Calculated properties

At the LAK on r²SCAN geometries level, an O atom (bonded to 2 Ga and 1 Zn; 3.29 Å from the defect) at interstitial H (charge -1; as a hydroxyl; nearest metals Zn at 2.3 Å, Zn at 2.4 Å, Ga at 3.0 Å, In at 3.0 Å and Zn at 3.0 Å) in InGaZnO4 in a low-density amorphous state at 5.53 g/cm³ (remark: such values missed their lab check; a learned potential made the glass; metals trap two of the electrons, and in HSE06 such forms are almost never as stable as charge +1; includes a lasting rearrangement of the glass) shows a ¹⁷O quadrupolar coupling constant C_Q of 5.31 MHz.